Simulation summary

When gaseous RhCp(PF3) (name: (cyclopentadienyl)(trifluorophosphine)rhodium) is calculated with binary-encounter-Bethe (BEB) theory on Hartree-Fock orbitals with an ωB97M-V threshold (remark: not checked against measurements; Hartree-Fock's electronic state may differ from DFT's; a ground state's spin is unsure), the electron-impact ionization rate coefficient (Maxwellian electrons, kT = 2 eV) is 9.9e-16 m³/s, the electron-impact ionization rate coefficient (Maxwellian electrons, kT = 3 eV) is 5.5e-15 m³/s, the electron-impact ionization rate coefficient (Maxwellian electrons, kT = 5 eV) is 2.9e-14 m³/s and the electron-impact ionization rate coefficient (Maxwellian electrons, kT = 10 eV) is 1.4e-13 m³/s. We ran ωB97M-V//r²SCAN+rVV10 on the etch step (*O)Si(CH3)3 + HBr(g) → (*O)SiBr(CH3)2 + CH4(g) (HBr replacing CH3) on TMS-capped α-cristobalite SiO2(101) (2.4 OTMS/nm², 2.4 OH/nm²) (1.63 nm² cell) (remark: r2SCAN+rVV10 missed its lab check on barriers) and found that its activation barrier (from the adsorbed state) is 1.47 eV, its transition-state energy (relative to the separated reactants) is 1.13 eV, its reverse barrier (from the adsorbed products) is 2.45 eV and its overall barrier (largest rise from any state to a later one, desorption included) is 1.47 eV. We ran HSE06 on r²SCAN geometries on a Ga atom (bonded to 4 O; 3.61 Å from the defect) at interstitial H (charge -1; as a hydroxyl; nearest metals Zn at 2.5 Å, Zn at 2.7 Å, Zn at 2.8 Å, Ga at 2.9 Å and Ga at 3.0 Å) in amorphous gallium zinc oxide with an atomic Ga:Zn ratio of 1:2 (remark: such values missed their lab check; a learned potential made the glass; it may ionize in a larger cell; metals trap two of the electrons, and in HSE06 such forms are almost never as stable as charge +1) and found that its quadrupole coupling C_Q of ⁷¹Ga is 32.2 MHz. We ran r²SCAN+rVV10 on a shorted capacitor of tetragonal (P4mm) KNbO3 (001) between Ag(001) electrodes (17 cation planes thick, ending in KO, fcc Ag strained to fit the film, abrupt single-domain model, planes counted from the interface that the polarization points away from) (remark: not checked against measurements) and found that its mean cation Bader charge in cation plane 1 is 0.80 e, its mean cation Bader charge in cation plane 2 is 2.85 e, its mean cation Bader charge in cation plane 3 is 0.83 e, its mean cation Bader charge in cation plane 4 is 2.87 e, its mean cation Bader charge in cation plane 5 is 0.83 e and its mean cation Bader charge in cation plane 6 is 2.87 e. When a Ru_i center in hexagonal gallium nitride (charge +2) is calculated with r2SCAN (remark: such values missed their lab check), the initial-state N 1s binding-energy shift from the perfect crystal (mean over 3 atoms 2.2 Å from the defect's centre, the lower in value of 2 sorts there) is 1.28 eV, the initial-state N 1s binding-energy shift from the perfect crystal (mean over 2 atoms 2.2 Å from the defect's centre, the higher in value of 2 sorts there) is 1.40 eV and the initial-state N 1s binding-energy shift from the perfect crystal (one atom 2.3 Å from the defect's centre) is 1.41 eV. When the band of the scissor of SiH2 bonded to C and Si (one mode per cell) at the reacting site before the step SiH2CH3* → SiH* + CH4(g) (at two bonded surface atoms (Si-SiH2CH3 and Si-H)) on otherwise hydrogen-terminated Si(110) surface (1.3 nm² cell) is calculated with PBEsol, the harmonic wavenumber is 878 cm-1. When diffusion of the Si vacancy along the coincidence interface of B20 CoSi(001) with Ti(0001) (matched at 6:15 surface cells, rotated by 0°, Ti strained by 3.4% and -0.5%) is calculated with PBEsol (remark: the same calculation in r2SCAN missed its lab check; an idealized interface; metastable, as the host can rebuild around the defect; not relaxed in its magnetic state; the interface was relaxed in a higher electronic state), the segregation energy from the same defect in bulk CoSi (negative if bound) is -0.91 eV. When As on N's site in wurtzite AlN (P63mc) (charge +2, spin 1, about Cs symmetry, nucleus: N with 4 Al at 1.84 to 1.90 Å, 3.28 Å from the atom with the most spin, mean of 2 alike) is calculated with HSE06, the net p spin on the atom (in its PAW sphere) is 0.037 electrons. We ran PBEsol ΔSCF on r²SCAN+rVV10 geometries on a B atom (bonded to 3 Cl, and to 3 W of the surface) of intact adsorbed BCl3 on clean W(110) (coverage 0.88 per nm²) (remark: its lab check passed, but had no case like this; at best metastable, as a reacted form is lower) and found that its core-level B 1s binding energy (from the Fermi level, calibrated to one measured line) is 192.00 eV. We ran r²SCAN-D4//ωB97X-D3(BJ) on gaseous VCl3I (name: trichloroiodovanadium) (remark: not checked against measurements; probably a little low, as the bonds to iodine come out too short) and found that its vertical electron affinity is 3.13 eV and its anion vertical detachment energy is 3.79 eV. We ran B2GP-PLYP-D3(BJ)//ωB97X-D3(BJ) on the gas-phase dissociative electron attachment e⁻ + Si(NMe2)(OH) → Si(OH)⁻ + NMe2 (remark: not checked against measurements) and found that its thermochemical threshold energy at 0 K is 3.67 eV. We ran ωB97M-V//ωB97X-D3(BJ) on gaseous Ta(tBu)Cl3 (name: (tert-butyl)trichlorotantalum) (remark: not checked against measurements) and found that its adiabatic ionization energy (the cation is rearranged) is 6.57 eV. When substitutional W on an In site with added H near the amorphous HfO2/amorphous In3GaZn2O8 interface (1.3 Å into the amorphous In3GaZn2O8 from interface 1) is calculated with HSE06 (remark: one site in one model), the net spin moment (charge state +1) is 1 μB and the largest Hirshfeld spin of one atom, on W (charge state +1) is 0.75 μB. We ran rev-vdW-DF2//r²SCAN+rVV10 on the reaction Ni* + 2 Cl* → Ni vacancy + NiCl2(g) at a top Ni atom (originally bonded to 5 Cl) on (10-14) NiCl2 surface (1.44 nm² cell) (remark: not checked against measurements) and found that its desorption energy of the etch product is 2.75 eV. When a Ba_Sn center in alpha-tin monoxide is calculated with HSE06, the distance from the Ba atom to its nearest neighbour, O (charge 0) is 2.56 Å and the displacement of the Ba atom from the lattice site (charge 0) is 0.29 Å. When electron ionization of gaseous TaO2(OH) with neutral loss of TaO2 to leave OH⁺ and 2 free electrons is calculated with B2GP-PLYP-D3(BJ)//ωB97X-D3(BJ) (remark: not checked against measurements), the thermochemical threshold energy at 0 K is 17.83 eV.